DFT results

At the PBEsol level, the (110) Zr3CAs surface in Cmcm, orthorhombic (10.0-Å-thick slab) shows a theoretical band gap of 0.00 eV.
At the HSE06 level, HgAlGaTe2Se2 in P1 shows a theoretical band gap of 1.86 eV.
At the r2SCAN level, a neutral Sn-on-Si antisite in SnSiGe2 in P-4m2 (32-atom cell) shows a mean outward shift of the defect site's first shell of neighbours of 0.162 Å and a largest shift of a host atom of 0.177 Å.
According to HSE06, the (010) anticotunnite Li2O surface (7.7-Å-thick slab) has a theoretical smallest direct gap of 3.876 eV.
According to r2SCAN, the (110) intermetallic ScTi4Rh5 surface in P4/mmm, tetragonal (8.4-Å-thick slab) has a density of states within about 0.2 eV of the Fermi level of 0.655 states/eV per atom.
At the r2SCAN level, the (100) CaFeO2Cl surface in C2/m, monoclinic (4.7-Å-thick slab) (remark: not the ground state; doubtful) shows a work function of 4.68 eV.
At the LDA level, ordered Hf0.8Ti0.2S0.2Se1.8 in Cm, monoclinic (remark: doubtful: it includes the strain energy of another functional's geometry) shows a formation energy of -1.30 eV per atom.
At the r2SCAN level, a Ti substitutional on Cr (Ti_Cr) in chromium vanadium molybdenum oxide CrVMoO7 in P-1, triclinic (substitution level 1/4) shows a net spin moment of the cell of 10 μB and a largest spin moment on one atom of 2.472 μB.
According to r2SCAN, a N substitutional on O (N_O) in Ba2Y2Ge2O in I4/mmm, tetragonal (substitution level 1/5) has a lattice constant a of 4.717 Å, a lattice constant c of 17.42 Å, a mean distance from the doped site to its 4 nearest neighbours of 2.328 Å and a change in volume per atom of 0.330 %.
According to r2SCAN, intermetallic Sc2Cu2In in P4/mbm, tetragonal has a formation energy of -0.43 eV per atom.
According to HSE06, the titanium iron aluminum silicide Ti3FeAl3Si2 in P31m, trigonal has a density of states within about 0.4 eV of the Fermi level of 0.444 states/eV per atom.
According to MACE-MPA-0 (machine-learned potential), intermetallic Ta2Co3Ni3Al4 in I4/mmm, tetragonal has a formation energy of -0.47 eV per atom.